DFT results

## W-substituted NiAl(100) (Al-terminated, one Al → W, site depth 2.9 Å)
BEEF-vdW on rescaled rev-vdW-DF2 geometries results
remark: the same calculation in rev-vdW-DF2 missed its lab check on pure metals
impurity segregation energy, E(this site) − E(same site type 5.7 Å deep): -0.17 eV

## AlN (F-43m, no. 216), N-site Te at the (111) ISF, in the q = +1 charge state
HSE06 on r2SCAN geometries (VASP) results
remark: not checked against measurements; uncertain by about 0.02 eV from the potential step across the fault
dopant segregation energy at the site closest to the fault plane, taken from the side of the polar fault with the lower dopant energy, negative values meaning segregation is favored: 0.621 eV
minimum segregation energy over sites near the planar fault, for the side of the polar fault on which the defect has the lower energy, negative if bound to the fault: -0.246 eV

## Ta (Im-3m, no. 229), Pd replacing Ta at the peak of the γ-surface path for a 1/2[1-11] displacement on (110)
RPBE on r2SCAN geometries results
remark: not checked against measurements
segregation energy at the site closest to the fault plane (negative = bound): 0.084 eV
E_seg at the most stable site near the fault, negative for binding: 0.031 eV

## SiC (P63mc, no. 186), interstitial Li at the (4,2) single Shockley stacking fault on the (0001) plane, 6H polytype, Zhdanov notation read towards the Si face, charge state +1
DFT-r2SCAN results
remark: not checked against measurements
E_seg to the most favorable site near the polar fault's center, referenced to the side where the guest is lower in energy (negative = binding): 0.000 eV

## ZrN (Fm-3m), Si on Zr's site at the coherent twin boundary through the cations on (111)
PBEsol on r2SCAN geometries results
remark: not checked against measurements; the reference site may not be converged; a lower structure may be missing
segregation energy at the site closest to the fault plane (negative = bound): 0.746 eV
E_seg at the most stable site near the fault, negative for binding: -0.152 eV

## CdSe (P63mc, no. 186), lithium on a cadmium site at an I2-type (0001) stacking fault, in the q = -1 charge state
HSE06 on r2SCAN geometries (VASP) results
remark: not checked against measurements; uncertain by about 0.01 eV from the potential step across the fault
dopant segregation energy at the site closest to the fault plane, taken from the side of the polar fault with the lower dopant energy, negative values meaning segregation is favored: 0.021 eV
minimum segregation energy over sites near the planar fault, for the side of the polar fault on which the defect has the lower energy, negative if bound to the fault: 0.004 eV

## Ag (Fm-3m, no. 225), In substituting for Ag at the (111) coherent twin boundary
r2SCAN (VASP) results
remark: not checked against measurements
segregation energy at the site closest to the fault plane (negative = bound): -0.018 eV

## Re (P63/mmc, no. 194), titanium on a rhenium site at an I2-type (0001) stacking fault
DFT-r2SCAN results
remark: not checked against measurements
segregation energy at the site closest to the fault plane (negative = bound): -0.522 eV